KNa2AgO2 (Pnnm) by HSE06 -> calculated min. direct gap 3.25 eV, bandgap calculated with spin–orbit coupling (SOC) 3.15 eV
trigonal CsRbSn2As2 (P3m1) by HSE06 -> calculated min. direct gap 0.72 eV, bandgap calculated with spin–orbit coupling (SOC) 0.66 eV, calculated smallest same-k valence-to-conduction gap with SOC 0.70 eV